## ordered Cd<sub>0.5</sub>Zn<sub>0.5</sub>Te in P3m1
rSCAN results
calculated direct gap E<sub>g</sub>,dir: 1.214 eV